Calculated properties

## hafnium titanium nickel silicide (HfTiNi2Si2) in R3m, (11-20)-oriented surface, 7.9 Å slab
DFT-LDA results
IP: 4.3 eV

## intermetallic Ni6CuAgAl4 in I4/mmm
PET-OMat-S (machine-learned potential) results
bulk modulus K: 152 GPa

## intermetallic Ba3Pd7In2(100) slab in C2/m, 9.4 Å slab
r²SCAN results
mean nearest-neighbour distance: 2.831 angstrom
distance between the top and bottom atomic planes of the slab: 8.416 angstrom
minimum distance between any two atoms: 2.670 angstrom

## intermetallic Fe7Co in Fm-3m
r²SCAN results
remark: doubtful
average volume per atom: 12 Å³ per atom

## HfNbSe3Te in Pm
r²SCAN+rVV10 results
E_f: -1.1 eV/atom

## Co3NiPt4 in P1
PBEsol+DMFT results
largest paramagnetic-state d-shell local moment at long times: 1.330 μ_B
largest instantaneous d-electron local moment: 1.810 μ_B
effective mass enhancement: 2.614

## LaInPo2 in Amm2
PET-MAD-S 1.6 (machine-learned potential) results
average volume per atom: 33 Å³ per atom

## LaRh2P2 in Fmmm, As substituting for P (4-fold site), 1 in 12
GGA-PBEsol results
substitutional energy: 0.7 eV

## magnesium platinum palladium germanide (Mg4PtPdGe2) in P-6m2
r²SCAN results
E_f: -0.5 eV/atom

## intermetallic Zr4TiZn(010) slab in Cmmm, 12.9 Å slab
HISS results
D(E) averaged from about 0.2 eV below to about 0.2 eV above E_F: 1.076 states/eV per atom

## Nb6Mo5Co in Immm, (001) surface, 13.5 Å film
r²SCAN results
surface formation energy: 2.9 J m-2

## intermetallic AuAgCuIn(11-20) slab in P3m1, 7.5 Å slab
HSE results
D(E) averaged from about 0.2 eV below to about 0.2 eV above E_F: 0.276 states/eV per atom

## rhombohedral strontium uranate(11-20) slab, 7.8 Å slab
GGA-PBEsol results
surface formation energy: 0.8 J m-2

## cobalt hafnium silicide (Co2HfSi2) in I4/mmm, Fe_Si center, on 1 of 10 sublattice sites
SevenNet-0 (machine-learned potential) results
substitutional energy: 2.0 eV

## gallium aluminum arsenide (GaAl6As7) in I-4m2, neutral Li_i center, relative to the pure elements, supercell of 28 atoms
r²SCAN results
defect formation enthalpy ΔH_f: 0.6 eV

## LaRu2AlO6 in Pmn21, (010) surface, 11.1 Å film
r²SCAN results
surface formation energy: 1.1 J m-2